We ran rev-vdW-DF2 on the reaction AlH(N(CH3)2)* → AlH* + N(CH3)2* on Al/Cu-terminated θ-CuAl2(101) and found that its transition-state Al–N bond length for the bond being broken is 2.75 Å, its magnitude of the TS imaginary frequency with the slab atoms held fixed is 94 cm^-1, its Bader charge on the adsorbate in the transition state (net) is -0.37 e and its ZPE(TS) − ZPE(reactant state) is -0.04 eV.

When the reaction Al(N(CH3)2)2* → Al(N(CH3)2)* + N(CH3)2* on Al/Cu-terminated η2-CuAl(001) (axes b < c < a) is calculated with rev-vdW-DF2 (remark: the barrier may be too low, as DFT didn't follow the whole path), the transition-state Al–N bond length for the bond being broken is 3.27 Å, the magnitude of the TS imaginary frequency with the slab atoms held fixed is 67 cm^-1, the Bader charge on the adsorbate in the transition state (net) is -1.09 e and the ZPE(TS) − ZPE(reactant state) is -0.07 eV.